DFT results

Compound & Symmetry & Case & Method & Result \\
\hline
orthorhombic Ti-Nb-Ir compound Ti₅NbIr₆ & Immm & (010) face, 10.5 Å thick layer & r2SCAN & mean distance to the nearest neighbour 2.563 Å; distance between the film's outermost nuclei 9.854 Å; shortest distance between two atoms 2.458 Å \\
monoclinic Cd₂Zn₄S₅Se & Cm & neutral Cd-site vacancy (VCd) (next to 2 S and 2 Se), 36-atom simulation cell, with respect to the elemental phases & HSE06 & formation energy 3.37 eV \\